ZrRu3B (space group Pm-3m) | hybrid DFT (HSE06) | DOS within ~0.2 eV of E_F 0.279 states/eV per atom | Voigt–Reuss–Hill shear modulus 171.8 GPa | E_VRH 424.0 GPa | C11 545.7 GPa | C12 126.2 GPa | C44 150.2 GPa
MgYAu4 (space group F-43m) | HSE12s | calculated VBM–CBM gap 0.0 eV
KBeP (space group P63/mmc) | DFT (PBEsol) (remark: doubtful) | orientationally averaged electronic relative permittivity ε_r,∞ 6.500 | κ_l,avg (300 K) 14.44 W m⁻¹ K⁻¹ | phonon thermal conductivity κ_ph in the plane normal to c at 300 K 19.13 W m⁻¹ K⁻¹ | phonon thermal conductivity along the c-axis at 300 K 5.058 W m⁻¹ K⁻¹ | mean κ_lat of the monoisotopic crystal at T = 300 K 14.68 W m⁻¹ K⁻¹ | directionally averaged long-wavelength refractive index 2.550
α-oxygen (O), at 1.5 GPa | rVV10 | lowest zone-centre optic mode frequency (negative when imaginary) 31.38 cm-1